Simulation summary

- Cs$_{2}$H$_{2}$FCl$_{3}$ [Fmm2]: r2SCAN softest optical mode frequency at q = 0 (negative if unstable) 19.35 cm⁻¹
- Na3In3SeS5 [P31m]: r2SCAN softest optical mode frequency at q = 0 (negative if unstable) 82.80 cm⁻¹
- Pb$_{5}$Se$_{4}$Te [C2/m], -0.75% uniaxial strain parallel to [001]: GFN1-xTB (tight binding) softest optical mode frequency at q = 0 (negative if unstable) -52.44 cm⁻¹
- CsKRb$_{2}$Te$_{2}$ [P$\bar{3}$m1]: PBEsol softest optical mode frequency at q = 0 (negative if unstable) 40.28 cm⁻¹, average electronic part of the relative permittivity 4.568, long-wavelength index of refraction (isotropic average) 2.137
- CsPbIrH$_{6}$ [P3m1]: PBEsol softest optical mode frequency at q = 0 (negative if unstable) 50.00 cm⁻¹, average electronic part of the relative permittivity 5.319, long-wavelength index of refraction (isotropic average) 2.306, extraordinary minus ordinary refractive index -0.500
- CsRbAu$_{2}$Br$_{2}$F$_{4}$ [Cm]: PET-MAD-S 1.6 (machine-learned potential) softest optical mode frequency at q = 0 (negative if unstable) 28.65 cm⁻¹
- CaFeO$_{3}$ [Pm$\bar{3}$m], fixed BaFeO$_{3}$ cell: PBEsol softest optical mode frequency at q = 0 (negative if unstable) -84.34 cm⁻¹
- SnCGeSi$_{5}$ [Pmm2]: HSE06 softest optical mode frequency at q = 0 (negative if unstable) 72.90 cm⁻¹